Calculations on the reaction HCHO* → HCO* + H* on Ru(0001) precovered with 2.9 PF3 per nm² (1.02 nm² cell) with rev-vdW-DF2 (remark: this method missed its lab check on clean surfaces' barriers) yield a barrier height from the adsorbed reactant to the transition state of 0.18 eV, a reverse activation energy relative to the separately adsorbed products of 0.54 eV and a change in transition-state energy from the clean surface, with both energies relative to the gas of 0.02 eV.
With rev-vdW-DF2, we obtain for the reaction Ru(dmbd)(CO)3* → Ru(CH3C(CH)C(CH2)CH3)(CO)3* + H* on Al/Ru-terminated RuAl(110) (dmbd: 2,3-dimethylbutadiene) (remark: this method missed its lab check) a barrier height from the adsorbed reactant to the transition state of 0.25 eV and an E$_{TS}$ relative to the gas-phase reactant of -2.79 eV.
Calculations on the reaction Ir(C2H4)2(acac)* → Ir(C2H4)(acac)* + C2H4* on Ir(111) precovered with 7.4 Si per nm² (1.61 nm² cell, acac: acetylacetonate) with RPBE//rev-vdW-DF2 (remark: the surface itself rearranges) yield a barrier height from the adsorbed reactant to the transition state of 0.91 eV and an E$_{TS}$ relative to the gas-phase reactant of -0.24 eV.
Calculations on SiH$_{2}$OH* → SiH$_{2}$* + OH* on Si-terminated Mo$_{5}$Si$_{3}$(110) with r2SCAN+rVV10//rev-vdW-DF2 (remark: the same calculation in rev-vdW-DF2 missed its lab check) yield a barrier height from the adsorbed reactant to the transition state of 0.96 eV.
With r2SCAN+rVV10//rev-vdW-DF2, we obtain for the reaction CH2CCHCCH* → CH2CCHCC* + H* on Al/Cu-terminated η2-CuAl(001) (axes b < c < a) (remark: the same calculation in rev-vdW-DF2 missed its lab check) a barrier height from the adsorbed reactant to the transition state of 0.94 eV and an E$_{TS}$ relative to the gas-phase reactant of -2.13 eV.
With RPBE//rev-vdW-DF2, we obtain for the reaction Al(iPr-amd)Cl* → Al(iPr-amd)* + Cl* on Al/Cu-terminated θ-CuAl2(101) (iPr-amd: N,N'-diisopropylacetamidinate) (remark: the top lies below the separated reactants or products) a barrier height from the adsorbed reactant to the transition state of -0.22 eV.
With r2SCAN+rVV10//rev-vdW-DF2, we obtain for SiHCl$_{3}$* dissociation to SiCl$_{3}$* + H* on the (111) face of Si-terminated CoSi$_{2}$ carrying 3.4 acetylacetonate per nm² (1.49 nm² cell, acac: acetylacetonate) (remark: the same calculation in rev-vdW-DF2 missed its lab check on clean surfaces' barriers; the layer rearranges into a lower form than its reference; the layer has a lower arrangement that the search missed; counts from the reactant's rearranged layer; the barrier may be too low, as DFT didn't follow the whole path; a lower path may have been missed) a barrier height from the adsorbed reactant to the transition state of 2.34 eV.
Calculations on the dissociation of adsorbed CH$_{3}$CH$_{2}$CHC into adsorbed CH$_{3}$CHCHC and H on Pt(111) with RPBE//rev-vdW-DF2 yield a barrier height from the adsorbed reactant to the transition state of 0.85 eV.
Calculations on HCOOH* → COOH* + H* on Mo(110) precovered with 1.7 (CH$_{3}$)$_{3}$CN/nm² (1.75 nm² surface supercell) with optB88-vdW//rev-vdW-DF2 (remark: the same calculation in rev-vdW-DF2 missed its lab check on clean surfaces' barriers) yield a barrier height from the adsorbed reactant to the transition state of 0.43 eV and a reverse activation energy relative to the separately adsorbed products of 0.89 eV.
With optB88-vdW//rev-vdW-DF2, we obtain for the elementary step Rh(cod)(ads) → Rh(cyclo[CCH$_{2}$CH$_{2}$CHCHCH$_{2}$CH$_{2}$CH])(ads) + H(ads) on Rh(100) (cod: 1,5-cyclooctadiene) (remark: the same calculation in rev-vdW-DF2 missed its lab check) a barrier height from the adsorbed reactant to the transition state of 0.59 eV.
With optB88-vdW//rev-vdW-DF2, we obtain for SiHCl$_{3}$* → SiCl$_{3}$* + H* on O-precovered, Si-terminated Mo$_{3}$Si(110) (16.3 O/nm²) (1.35 nm² surface supercell) (remark: the same calculation in rev-vdW-DF2 missed its lab check on clean surfaces' barriers; the surface itself rearranges; the layer rearranges into a lower form than its reference; counts from the reactant's rearranged layer; the top may be too high, as its layer is in a higher form than the reactant's; the search may have missed a lower arrangement of the layer; may include a further rebuilding of the surface; only an estimate, as no saddle converged) a barrier height from the adsorbed reactant to the transition state of 1.14 eV.
With rev-vdW-DF2, we obtain for surface dissociation of adsorbed O$_{2}$ to 2 adsorbed O atoms on the aluminum-terminated (100) facet of NiAl (remark: this method missed its lab check; the path may rise further; it probably has a faster way to split; only an estimate, as no saddle converged) a barrier height from the adsorbed reactant to the transition state of 0.00 eV and an E$_{TS}$ relative to the gas-phase reactant of -3.91 eV.
With optB88-vdW//rev-vdW-DF2, we obtain for dissociation of adsorbed Si$_{3}$H$_{8}$ into SiH$_{3}$SiH$_{2}$SiH$_{2}$* and H* on Si-terminated MoSi$_{2}$(112) (tetragonal phase) bearing 9.7 CO per nm² (1.24 nm² surface supercell) (remark: the same calculation in rev-vdW-DF2 missed its lab check on clean surfaces' barriers; the surface itself rearranges; the layer rearranges into a lower form than its reference; the layer has a lower arrangement that the search missed; counts from the reactant's rearranged layer; the top may be too high, as its layer is in a higher form than the reactant's; may include a further rebuilding of the surface; the top lies below the separated reactants or products) a barrier height from the adsorbed reactant to the transition state of 0.87 eV.
With RPBE//rev-vdW-DF2, we obtain for the reaction Ta((CH3)3CN)(HN(CH3)2)(N(CH3)2)(NH2)* → Ta((CH3)3CN)(N(CH3)2)(NH2)* + HN(CH3)2* on N-terminated ε-TaN(10-11) a barrier height from the adsorbed reactant to the transition state of 0.41 eV.
Calculations on the reaction Al(dmap)Cl* → Al(dmap)* + Cl* on Al-terminated Ni2Al3(10-11) (dmap: 1-dimethylamino-2-propoxide) with optB88-vdW//rev-vdW-DF2 (remark: the same calculation in rev-vdW-DF2 missed its lab check; an earlier saddle may be higher) yield a barrier height from the adsorbed reactant to the transition state of 0.44 eV.
Calculations on the Ti(C$_{6}$H$_{6}$)$_{2}$* → Ti(C$_{6}$H$_{6}$)* + C$_{6}$H$_{6}$* step on Si-terminated C54 TiSi$_{2}$(111) at a CH$_{3}$ pre-coverage of 7.7 nm⁻² (1.82 nm² surface supercell) with RPBE//rev-vdW-DF2 (remark: the surface itself rearranges; the reactant is unbound in this method, so this means little) yield a barrier height from the adsorbed reactant to the transition state of 1.96 eV.